We ran r²SCAN on the (001) surface plane of Cs2Ag2TiS4 (P42/mcm) (remark: may be polar) and found that its surface energy is 0.85 J/m². When the (101) surface of Ca2MnAlO5 (Ima2) is calculated with r²SCAN, the surface energy is 1.44 J/m². We ran r²SCAN on the (0001) surface plane of LaMgAg (P-62m) and found that its surface energy is 0.93 J/m². We ran r2SCAN+rVV10 on the (001) surface plane of RbSb2Se4 (P-1) and found that its surface energy is 0.29 J/m².